{"compound": "bare Cu(111)", "system": "Br atom (in Br3Si; bonded to Si) of reacted SiBr4 (split into Br3Si (on Cu) and Br (on Cu)), coverage 1.14 per nm²", "method": "r2SCAN on r2SCAN+rVV10 geometries", "remark": "other products may be lower", "atoms-in-molecules (AIM) charge on Br in the ground state [e]": -0.64, "atoms-in-molecules (AIM) charge on Br with the core vacancy present and its charge counted [e]": -0.02, "gain in QTAIM electron population of the adsorbate due to the core hole (exaggerates the charge transfer)": 0.67}